With DFT (r2SCAN), we obtain for Y2NiGaGe5 (Amm2) an EFG V_zz (Ni) of -1.98 ×10²¹ V/m², a Ni-site field-gradient asymmetry parameter of 0.45, a magnitude of e²qQ/h at the Ni site of 7.74 MHz, a highest Ni NQR frequency of 4.00 MHz, an EFG V_zz (Ga) of 10.4 ×10²¹ V/m² and a Ga-site field-gradient asymmetry parameter of 0.65. With DFT (r2SCAN), we obtain for CoAgZn2 (P4/mmm) a partial DOS of Co 3d states at E_F per eV and Co atom of 0.47, a partial DOS of Ag 4d states at E_F per eV and Ag atom of 0.029 and a partial DOS of Zn 3d states at E_F per eV and Zn atom of 0.010.